r2SCAN+D3(BJ) predicts that CuSnO2 (space group #99) has an E_form of -0.93 eV per atom.
SevenNet-0 (machine-learned potential) gives Ni3IrGe2Si2 (space group I4mm) an E_form of -0.37 eV per atom.
PET-OMAD-S (machine-learned potential) predicts that In4B2As5P (space group #1) has an E_form of 0.00 eV per atom.
MACE-MPA-0+D3(BJ) (machine-learned potential) predicts that Bi4S3Se3 (space group #12) has an E_form of -0.47 eV per atom.